Simulation summary

PbThMo10Re2Se6S10 (P-1), element: Th by r²SCAN, harmonic => RMS displacement of Th along one axis at 298 K (r2SCAN) 0.141 Å